Calculated properties

Compound	Space group	Case	Method	Remark	Tungsten-183 principal hyperfine parameter of least magnitude [MHz]	¹⁸³W hyperfine tensor principal value of intermediate magnitude [MHz]	A(¹⁸³W) principal value (largest in magnitude) [MHz]
ordered Hf0.5Zr0.5O2	Pc	tungsten-for-hafnium substitution, polar orthorhombic phase, Hf and Zr in alternate (001) planes, charge -2, spin 1, about C1 symmetry, nucleus: W with 6 O at 2.07 to 2.28 Å and 1 Zr at 2.87 Å, part of the defect and with the most spin	HSE06	transition-metal guests' couplings missed their lab check; this charge is never the stable one; much of the isotropic part may be the PAW potential's error; the PAW potential made test molecules' isotropic parts too large; the orbital term is left out, and may be large; the isotropic part lacks core polarization; in a test radical the isotropic part was over 25% off the all-electron value	-142	-158	-165